Compound  System  Method  Remark  E(strained) − E(stress-free) [meV per formula unit]  Average in-plane normal stress (positive in tension) [GPa]
NaTaO3 in its perovskite form  (110) film at +2% biaxial strain, space group Pna21  r2SCAN+rVV10  not checked against measurements  33.1  5.1
perovskite KTaO3  (110) film at +2% biaxial strain, space group Cmm2  DFT (PBEsol)  not checked against measurements  49.4  5.7
LaLuO3 in its perovskite form  (110) film at -2% biaxial strain, space group Pnma  DFT (PBEsol)  not checked against measurements  22.5  -3.4
Sr4Hf3O10 in the Ruddlesden-Popper structure  (001) film at -2% biaxial strain, space group P21/c  DFT (PBEsol)  not checked against measurements; the Ruddlesden-Popper cell can't hold tilts that may lower it  140.6  -3.5
Ruddlesden-Popper Sr4Zr3O10  (001) film at -2% biaxial strain, space group P21/c  DFT (LDA)  not checked against measurements; the Ruddlesden-Popper cell can't hold tilts that may lower it  144.0  -4.6